Simulation summary

compound & space group & system & theory & remark & substitution energy [eV] \\
\hline
Cu2Sn & P4/nmm & In substituting for Sn, 1 in 8 & r²SCAN+SOC & doubtful: it includes the strain energy of another functional's geometry & 0.00 \\
Sb$_2$Se$_2$Te & R-3m & point defect $\mathrm{As_{Se}}$, on 1 of 14 sublattice sites & LDA & doubtful: it includes the strain energy of another functional's geometry & 0.76 \\
CaSnS$_2$ & P4/nmm & point defect $\mathrm{Ge_{Sn}}$, on 1 of 8 sublattice sites & HSE06 & - & 0.57 \\
ZnTiNb2O8 & P2 & Al substituting for Zn, 1 in 4 & r²SCAN+D3(BJ)-ATM & - & -2.83 \\
B2 ruthenium aluminide & - & point defect $\mathrm{In_{Ru}}$, on 1 of 16 sublattice sites & HSE06 & doubtful: it includes the strain energy of another functional's geometry & 0.33 \\
hexagonal potassium lithium sulfate & - & point defect $\mathrm{N_{O}}$ (2-fold site), on 1 of 24 sublattice sites & r²SCAN+rVV10 & doubtful: it includes the strain energy of another functional's geometry & 5.35 \\
Ag2Ga2STe3 & C2 & P substituting for Te (site 1 of 2), 1 in 12 & optPBE-vdW & doubtful: it includes the strain energy of another functional's geometry & 0.91 \\
Ca$_4$Pd$_3$Sb$_8$ & P-4m2 & point defect $\mathrm{Au_{Pd}}$ (site 2 of 3), on 1 of 6 sublattice sites & PET-OMat-S (machine-learned potential) & - & 0.63 \\
Li$_4$Cl$_3$Br & Pm-3m & point defect $\mathrm{Ag_{Li}}$ (next to 6 Cl), on 1 of 16 sublattice sites & r2SCAN & - & 3.01 \\
NbPt6In & P4/mmm & W substituting for Nb, 1 in 4 & PET-OMAD-S (machine-learned potential) & - & 1.92 \\
Ba$_6$Ni$_5$O$_{15}$ & R32 & point defect $\mathrm{Ga_{Ni}}$ (site 2 of 3), on 1 of 5 sublattice sites & r²SCAN+rVV10 & doubtful: it includes the strain energy of another functional's geometry & -2.28 \\
NbIrNiZn & I-4m2 & point defect $\mathrm{Pt_{Ni}}$, on 1 of 8 sublattice sites & PBEsol & - & -0.55 \\
PdNi$_2$B & Cmcm & point defect $\mathrm{C_{B}}$, on 1 of 6 sublattice sites & PBEsol & - & 1.85 \\
CaSi$_3$ & I4/mmm & point defect $\mathrm{As_{Si}}$ (site 2 of 2), on 1 of 48 sublattice sites & GAM & doubtful: it includes the strain energy of another functional's geometry & 0.27 \\
Pt$_2$Al$_3$ & P-3m1 & point defect $\mathrm{Zr_{Pt}}$, on 1 of 18 sublattice sites & HSE06 & doubtful: it includes the strain energy of another functional's geometry & 4.82 \\
AgTaS3 & Cmcm & Pt substituting for Ag, 1 in 6 & r²SCAN+SOC & doubtful: it includes the strain energy of another functional's geometry & 1.21 \\
PbRu$_2$TiO$_6$ & R3 & point defect $\mathrm{Bi_{Pb}}$, on 1 of 4 sublattice sites & PBEsol & - & 0.17 \\
TaMoN & P4/nmm & Fe substituting for Mo, 1 in 8 & r2SCAN & doubtful & 0.77 \\
cubic gallium antimonide & - & point defect $\mathrm{Rh_{Ga}}$, on 1 of 16 sublattice sites & OFR2 & doubtful: it includes the strain energy of another functional's geometry & 1.32 \\
VMoSb$_4$ & Cm & point defect $\mathrm{Nb_{Mo}}$, on 1 of 6 sublattice sites & r²SCAN+SOC & doubtful: it includes the strain energy of another functional's geometry & -0.95 \\
wurtzite boron phosphide & - & point defect $\mathrm{Mn_{B}}$, on 1 of 36 sublattice sites & PBEsol & - & 3.54 \\
BaBiSe3 & P-1 & Br substituting for Se (5-fold site), 1 in 18 & r²SCAN+SOC & doubtful: it includes the strain energy of another functional's geometry & -0.64 \\
PtNi$_3$Si$_2$ & P4mm & point defect $\mathrm{Al_{Si}}$ (next to 5 Ni and 4 Pt), on 1 of 8 sublattice sites & r2SCAN & - & -0.14 \\
Ba$_2$Ag$_2$SeTeF$_2$ & P4mm & point defect $\mathrm{S_{Se}}$, on 1 of 4 sublattice sites & SevenNet-0 (machine-learned potential) & - & 0.12 \\
Pt$_2$Pd$_4$B & Fddd & point defect $\mathrm{In_{Pd}}$, on 1 of 16 sublattice sites & BEEF-vdW & doubtful: it includes the strain energy of another functional's geometry & -0.97 \\
SrAg2Si2 & I4/mmm & Ba substituting for Sr, 1 in 5 & PET-OMAD-S (machine-learned potential) & - & 0.32 \\
TaMo$_3$S$_4$Se$_4$ & - & point defect $\mathrm{N_{S}}$ (site 2 of 4) in a sheet, on 1 of 12 sublattice sites & r2SCAN & - & 1.54 \\
Ca$_2$Cu$_3$O$_5$ & Cmmm & point defect $\mathrm{Ag_{Ca}}$, on 1 of 8 sublattice sites & r²SCAN+D3(BJ) & - & 6.56 \\
Ba$_3$AlO$_5$ & I4/mcm & point defect $\mathrm{Zn_{Al}}$, on 1 of 8 sublattice sites & vdW-DF2 & - & 6.35 \\
Ba$_2$GeSe$_4$ & P2$_1$/m & point defect $\mathrm{Fe_{Ge}}$, on 1 of 4 sublattice sites & r2SCAN & - & 0.62 \\
La5Ni2Sb & Fmmm & Si substituting for Sb, 1 in 4 & r2SCAN & - & 1.24 \\
SnPtSe4 & C2/m & S substituting for Se (next to 2 Pt and 1 Sn), 1 in 24 & optB88-vdW & doubtful: the reference from which the result counts may be unsound & -0.19 \\